First-principles data

Task: estimate the r2SCAN result for SrNi₅P₂ in Immm.
Answer: W_adh with Cu(111) (DFT, r²SCAN) 2.20 J m-2, r2SCAN interface energy with Cu(111) 0.68 J m-2 and r2SCAN wetting ratio with Cu(111) 0.702

Task: estimate the r2SCAN+rVV10 result for InOF(101) [Fddd] on a Cu₂O(110) [Pn3̄m] substrate.
Answer: work of interfacial separation 0.984 J m-2, d_min (film–substrate) 1.84 Å and interfacial dipole energy 0.637 eV